DFT results

Calculations on CsRbZrBr3I3 (space group C2) with rSCAN (remark: doubtful) yield an effective mass of electrons of 1.35 m0. With PBEsol, we obtain for Al3Ta3N8 (space group Pm) an effective mass of electrons of 0.95 m0. With PBE, we obtain for hexagonal barium metatitanate (+2% uniaxial strain along [0001]) an effective mass of electrons of 0.73 m0. When BaTiO3 (P4mm) is measured, the electron mass is 6.5 m_e (n-type). Calculations on LiLaMo2O8 (space group I-4) (at 2 GPa) with PBE (remark: doubtful) yield an effective mass of electrons of 3.76 m0.